Computed values

* Si37.1Al2.8O23.4N36.7 glass: r2SCAN+rVV10 (remark: a learned potential made the glass) Cahill-Pohl minimum thermal conductivity at 300 K 1.5 W/(m K), Cahill-Pohl minimum thermal conductivity at high temperature 2.0 W/(m K), longitudinal speed of sound 8.58 km/s, transverse speed of sound 5.05 km/s
* SiN0.667 glass (density 2.742 g/cm³): r2SCAN+rVV10 (remark: a learned potential made the glass) Cahill-Pohl minimum thermal conductivity at 300 K 1.4 W/(m K), Cahill-Pohl minimum thermal conductivity at high temperature 1.9 W/(m K), longitudinal speed of sound 9.23 km/s, transverse speed of sound 5.36 km/s
* La-Ti-Zr-O glass (cation ratio La:Ti:Zr = 38:33:29): r2SCAN+rVV10 (remark: a learned potential made the glass) Cahill-Pohl minimum thermal conductivity at 300 K 0.91 W/(m K), Cahill-Pohl minimum thermal conductivity at high temperature 1.0 W/(m K), longitudinal speed of sound 5.28 km/s, transverse speed of sound 2.66 km/s
* Al-Si-Sr-O glass (cation ratio Al:Si:Sr = 58:22:20): r2SCAN+rVV10 (remark: a learned potential made the glass) Cahill-Pohl minimum thermal conductivity at 300 K 1.0 W/(m K), Cahill-Pohl minimum thermal conductivity at high temperature 1.2 W/(m K), longitudinal speed of sound 5.82 km/s, transverse speed of sound 3.25 km/s